Computed values

WFe3C (P4/mmm), (110) surface | DFT (r2SCAN) | γ_surf 2.23 J m⁻²
Y3B (P6322) | DFT (r2SCAN) | maximum local magnetic moment 0.14 μB | magnetisation μ0M 0.16 T | absolute DOS spin polarization at EF 36 %
Y2Zr2O2N2I3F (Pmmn) | an optimally tuned hybrid (PBE-based, with a spin-orbit correction) | calculated optimally tuned hybrid-functional separation between the lowest direct gap and the fundamental gap 0.00 eV
NaGaSn7 (P31) | r²SCAN+rVV10 | E_form -0.06 eV/atom
Co5SiP2 (P-4m2) | r²SCAN+rVV10 | E_form -0.43 eV/atom
TaOsAs(1 1 0) slab (F-43m) | DFT (r2SCAN) | γ_surf 2.21 J m⁻²
CoPd2H2 (R-3m) | DFT (r2SCAN) | E_form 0.05 eV/atom
MgNi3S4 (R-3m) | DFT (r2SCAN) | calculated density 4.56 g/cm³ | E_hull (compound itself excluded from the hull) 45 meV atom⁻¹ | E_coh per atom 4.17 eV/atom
TlCuFe2Se2S2 (Ccc2) | hybrid DFT (HSE06) | calculated band-gap energy 1.75 eV
pentatitanium trisilicide (I4/mcm) | DFT (r2SCAN) | E_form -0.78 eV/atom; vs measured: Ti5Si3 (P63/mcm): formation enthalpy = -138.5 kcal/mol (298 K)
CaTi2O4 (I41/a) | r²SCANh | calculated band-gap energy 1.70 eV
SrTiC (Pmmn) | DFT (r2SCAN) | mean atomic volume 23.3 Å3/atom